Simulation summary

Calculations on a P_C center in hexagonal Zr2TiC (zirconium titanium carbide) (P-6m2) (1 in 8) with SevenNet-l3i5 (machine-learned potential) yield a substitutional energy of -0.16 eV.
With PET-OMAD-S (machine-learned potential), we obtain for a Zr_Hf center in cubic HfRu3C (hafnium ruthenium carbide) (Pm-3m) (1 in 8) a substitutional energy of 0.14 eV.